crystal & case & functional & length of the Ru–F bond that is cleaved in the reaction [Å] & Ru–F Mayer BO (bond cleaved in the reaction) & length of the H–O bond that is cleaved in the reaction [Å] & H–O Mayer BO (bond cleaved in the reaction) & Ru–O distance (bond formed in the reaction) [Å] & ruthenium-oxygen bond order from Mayer analysis for the bond that the reaction forms \\
\hline
encounter complex in the gas-phase protolytic reaction of RuO(OH)F3 with H2O yielding RuO(OH)2F2 and HF & multiplicity: singlet & ωB97X-V & 1.87 & 0.73 & 0.97 & 0.96 & 2.41 & 0.34 \\